Simulation summary

Crystal; Space group; Method; Density of states within about 0.2 eV of the Fermi energy [states/eV per atom]
SrAg2Zn2; I4/mmm; MS-PBEl; 0.445